First-principles data

Crystal & Symmetry & System & Method & net magnetic moment μ [μB per atom] \\
\hline
FeCo$_3$ & P4/mmm & ε$_{biax}$ = +2% in the (001) plane, all other strains zero & DFT (PBEsol) & 1.9 \\